At the r2SCAN on r2SCAN+rVV10 geometries level, a surface Mo atom (bonded to O and 10 Mo, and to 2 C of the adsorbate; 0.9 Å below the adsorbate-free surface's top heavy atom) beside intact adsorbed RuCpEt(CO)2 on half-monolayer (2×1) phase of O in triply coordinated sites on Mo(110) (surface coverage 0.89 nm⁻²) shows a Q_Bader of Mo (ground state) of 0.78 e and a Bader atomic charge q(Mo) in the core-hole final state, hole charge counted of 0.31 e.
According to DD-PBE0 on HSE06 geometries, an aluminum–nickel defect pair (Al_Si–Niᵢ) in diamond cubic elemental silicon (charge 0, spin 1/2, about Cs symmetry, nucleus: Si with 1 Ni at 2.31 Å, 3 Si at 2.34 to 2.37 Å and 1 Al at 2.56 Å, 2.31 Å from the atom with the most spin, mean of 2 alike) (remark: the isotropic part lacks core polarization) has a ²⁹Si isotropic hyperfine coupling constant of -5.37 MHz and a ²⁹Si dipolar hyperfine coupling T (A∥ = a_iso + 2T) of -11.5 MHz.
At the LAK on r2SCAN geometries level, an O atom (bonded to 1 In and 3 Zn; 3.93 Å from the defect) at an O vacancy (charge 0; the missing O was bonded to 2 In, 1 Ga and 1 Zn; nearest metals Zn at 1.8 Å, In at 1.9 Å, In at 2.7 Å, Ga at 3.3 Å and Ga at 3.5 Å) in amorphous InGaZnO₄ quenched at 270 K/ps (remark: such values missed their lab check; a learned potential made the glass; includes a lasting rearrangement of the glass) shows a ¹⁷O quadrupole coupling C_Q (eQV_zz/h) of -2.46 MHz.
At the RPBE//rev-vdW-DF2 level, an adlayer of CH3 on Mo/N-terminated β-Mo2N(001) (1.08 nm² cell) (remark: not checked against measurements; the surface itself rearranges) shows a ΔE_ads per adsorbate (mean, 13.0 nm^-2, negative = exothermic) of -0.51 eV.